At the PBE0-D3(BJ) on r²SCAN+rVV10 geometries level, the reaction Nb-O + H2 → Nb-H + H-O of one molecule with one Nb-O bond in amorphous phase of Nb2O5 (at one 1.86 Å bond picked as typical, with the attacked Nb bonded to 6 O, and the leaving O to 2 Nb at an angle of 145° to the bond) (remark: not checked against measurements; a learned potential made the glass; the search is unsure in glasses with a metal) shows an energy of the molecule beside the bond before it reacts (relative to the free gas and the empty glass) of 0.05 eV.
At the r²SCAN+rVV10 level, the reaction Si-C + HCl → Si-Cl + H-C of one molecule with one Si-C bond in amorphous hydrogenated silicon carbide (a-SiC:H) containing 42 at.% hydrogen (Si40C44H60 model) (at one 1.92 Å bond picked as typical, with the attacked Si bonded to 4 C, and the leaving C to 2 H and 2 Si at angles of 103°, 109° and 120° to the bond) (remark: not checked against measurements; the glass is a bond-switching model) shows an energy of the molecule beside the bond before it reacts (relative to the free gas and the empty glass) of 2.38 eV.
At the rev-vdW-DF2 on r²SCAN+rVV10 geometries level, the reaction Zr-O + NH3 → Zr-NH2 + H-O of one molecule with one Zr-O bond in amorphous ZrSiO4 (at one 1.99 Å bond picked as typical, with the attacked Zr bonded to 6 O, and the leaving O to 3 Zr at angles of 107° and 119° to the bond) (remark: not checked against measurements; a learned potential made the glass; other bonds change too; the search is unsure in glasses with a metal) shows an energy of the molecule beside the bond before it reacts (relative to the free gas and the empty glass) of 0.35 eV.
At the PBE0-D3(BJ) on r²SCAN+rVV10 geometries level, the reaction Ge-Se + CH3OH → Ge-OCH3 + H-Se of one molecule with one Ge-Se bond in amorphous phase of GeSe (at one 2.36 Å bond picked for a low transition state, with the attacked Ge bonded to 4 Se, and the leaving Se to 2 Ge at an angle of 97° to the bond) (remark: not checked against measurements; a learned potential made the glass) shows an energy of the molecule beside the bond before it reacts (relative to the free gas and the empty glass) of -0.78 eV.